Task: estimate the r2SCAN+rVV10 result for As2 Ni1 Zr2 (P63/mmc, hexagonal).
Answer: modulus of rigidity (G) 76 GPa and modulus of elasticity 195 GPa

Task: estimate the r2SCAN+rVV10 result for Ca1 F1 (P4/nmm, tetragonal).
Answer: modulus of rigidity (G) 22 GPa and modulus of elasticity 57 GPa

Q: What does r2SCAN+rVV10 give for BaThN2 (R-3m)?
A: The modulus of rigidity (G) is 59 GPa and the modulus of elasticity is 152 GPa.

Q: What does r2SCAN+U give for β-CrAsO4?
A: The modulus of rigidity (G) is 67 GPa and the modulus of elasticity is 166 GPa.

Q: What does r2SCAN+rVV10 give for Cu2 Ge1 S2 Te1 (Imm2, orthorhombic)?
A: The modulus of rigidity (G) is 33 GPa and the modulus of elasticity is 86 GPa.

Task: estimate the r2SCAN+rVV10 result for Sn1 Te3 (P4/mmm, tetragonal).
Answer: modulus of rigidity (G) 14 GPa and modulus of elasticity 38 GPa

Q: What does r2SCAN+U give for CrTiTaO6 (P42nm)?
A: The modulus of rigidity (G) is 114 GPa and the modulus of elasticity is 295 GPa.

Q: What does DFT-r2SCAN give for Hg2 Mg1 (I4/mmm, tetragonal)?
A: The modulus of rigidity (G) is 12 GPa and the modulus of elasticity is 33 GPa.

Task: estimate the DFT-r2SCAN result for Ba1 Cu1 In1 S3 (Cmcm, orthorhombic).
Answer: modulus of rigidity (G) 26 GPa and modulus of elasticity 68 GPa

Q: What does DFT-PBEsol give for cementite-type Cr3C?
A: The modulus of rigidity (G) is 158 GPa and the modulus of elasticity is 405 GPa.

Task: estimate the DFT-r2SCAN result for Fe3 Mg1 O12 Sr4 (Im-3m, cubic).
Answer: modulus of rigidity (G) 96 GPa and modulus of elasticity 237 GPa

Task: estimate the r2SCAN+rVV10 result for Sn3Bi2Sb6 (R-3m).
Answer: modulus of rigidity (G) 26 GPa and modulus of elasticity 63 GPa

Q: What does r2SCAN+rVV10 give for C12 F10 N2 (C2/c, monoclinic)?
A: The modulus of rigidity (G) is 8 GPa and the modulus of elasticity is 22 GPa.

Task: estimate the r2SCAN+rVV10 result for Al2 Ba1 Se2 Te2 (Cccm, orthorhombic).
Answer: modulus of rigidity (G) 17 GPa and modulus of elasticity 43 GPa

Q: What does r2SCAN+U give for Ni5 O8 (R-3m, rhombohedral)?
A: The modulus of rigidity (G) is 75 GPa and the modulus of elasticity is 189 GPa.

Task: estimate the r2SCAN+U result for Fe5Cr(PO4)6 (P1).
Answer: modulus of rigidity (G) 58 GPa and modulus of elasticity 150 GPa

Q: What does DFT-r2SCAN give for As1 Cu1 Tl2 (Cmcm, orthorhombic)?
A: The modulus of rigidity (G) is 11 GPa and the modulus of elasticity is 29 GPa.

Q: What does r2SCAN+U+rVV10 give for LiMnO(AsO4) (P-1)?
A: The modulus of rigidity (G) is 72 GPa and the modulus of elasticity is 176 GPa.

Q: What does DFT-r2SCAN give for C5 Sc1 Ta4 (R-3m, rhombohedral)?
A: The modulus of rigidity (G) is 217 GPa and the modulus of elasticity is 523 GPa.

Task: estimate the r2SCAN+rVV10 result for Zn4Te3S (Pmm2).
Answer: modulus of rigidity (G) 27 GPa and modulus of elasticity 70 GPa

Task: estimate the DFT-r2SCAN result for Cu1 Ga1 Se1 Te1 (Cc, monoclinic).
Answer: modulus of rigidity (G) 30 GPa and modulus of elasticity 78 GPa

Q: What does DFT-r2SCAN give for Hf5MoN6 (C2/m)?
A: The modulus of rigidity (G) is 148 GPa and the modulus of elasticity is 379 GPa.

Q: What does DFT-PBEsol give for O9 Sc4 Sr3 (R3, rhombohedral)?
A: The modulus of rigidity (G) is 61 GPa and the modulus of elasticity is 158 GPa.

Task: estimate the DFT-r2SCAN result for tetragonal Ruddlesden–Popper La4Ni3O10.
Answer: modulus of rigidity (G) 94 GPa and modulus of elasticity 241 GPa